First-principles data

CaZn2P2(10-11) [P-3m1] on top of Si3Ge(110) [P-4m2] [diamond structure (100)] by r2SCAN+rVV10 with HSE06 band edges => valence offset (film less substrate) -0.207 eV, conduction offset (film less substrate) 0.465 eV
AlN(11-20) [P63mc] on top of ZrO2(100) [P42/nmc] by r2SCAN+rVV10 with HSE06 band edges => valence offset (film less substrate) 1.51 eV, conduction offset (film less substrate) 1.46 eV
InSiTe3(0001) [P-31m] on top of SrO(100) [Fm-3m] by r2SCAN+rVV10 with HSE06 band edges => valence offset (film less substrate) 0.218 eV, conduction offset (film less substrate) -3.68 eV
ZnSnP2(110) [I-42d] on top of CdSnP2(110) [I-42d] by r2SCAN+rVV10 with HSE06 band edges => valence offset (film less substrate) 0.00870 eV, conduction offset (film less substrate) 0.527 eV
CsAuCl3(112) [I4/mmm] on top of GeS(001) [Pnma] by r2SCAN+rVV10 with HSE06 band edges => valence offset (film less substrate) -0.769 eV, conduction offset (film less substrate) -1.62 eV
LaAlO3(110) [Pm-3m] on top of CaMg2As2(0001) [P-3m1] by r2SCAN+rVV10 with HSE06 band edges => valence offset (film less substrate) -3.56 eV, conduction offset (film less substrate) -0.538 eV
P63/mmc AgCoO2(10-10) on I-42d CuGaSe2(101) by r2SCAN+rVV10 with HSE06 band edges => valence offset (film less substrate) -1.45 eV, conduction offset (film less substrate) -0.0138 eV
Ba2OTe(001) [P4/nmm] on top of ZrS3(001) [P21/m], fit 2 by r2SCAN+rVV10 with HSE06 band edges => valence offset (film less substrate) 1.61 eV, conduction offset (film less substrate) 2.06 eV
CdTe(100) [F-43m] on top of CaSe(100) [Fm-3m] by r2SCAN+rVV10 with HSE06 band edges => valence offset (film less substrate) 0.668 eV, conduction offset (film less substrate) -0.887 eV
CuAlTe2(110) [I-42d] on top of Mg2Sn(110) [Fm-3m] by r2SCAN+rVV10 with HSE06 band edges => valence offset (film less substrate) -1.05 eV, conduction offset (film less substrate) 1.02 eV
BaF2(110) [Fm-3m] on top of PbS(100) [Fm-3m], fit 2 by r2SCAN+rVV10 with HSE06 band edges => valence offset (film less substrate) -5.09 eV, conduction offset (film less substrate) 3.30 eV
C2/c Nb2O5(100) on Cmc21 Ca3Ti2O7(110) by r2SCAN+rVV10 with HSE06 band edges => valence offset (film less substrate) -0.184 eV, conduction offset (film less substrate) -0.110 eV
La2Hf2O7(110) [Fd-3m] on top of Ba2ZnSb2(011) [Ibam] by r2SCAN+rVV10 with HSE06 band edges => valence offset (film less substrate) -3.71 eV, conduction offset (film less substrate) 1.58 eV
SrTe(100) [Fm-3m] on top of Ta2O5(110) [C2/c] by r2SCAN+rVV10 with HSE06 band edges => valence offset (film less substrate) 2.86 eV, conduction offset (film less substrate) 0.371 eV
LaSF(001) [P4/nmm] on top of CuInSe2(110) [I-42d] by r2SCAN+rVV10 with HSE06 band edges => valence offset (film less substrate) -1.79 eV, conduction offset (film less substrate) -0.176 eV
AlAs(110) [F-43m] on top of Ba2CaWO6(001) [I4/m] by r2SCAN+rVV10 with HSE06 band edges => valence offset (film less substrate) 2.42 eV, conduction offset (film less substrate) 0.158 eV